Simulation summary

crystal & space group & functional & average distance between Ge and its 6 nearest neighbours [Å] & average distance between P and its 6 nearest neighbours [Å] \\
\hline
Ta2GeP & No. 7 & r²SCAN & 2.594 & 2.573 \\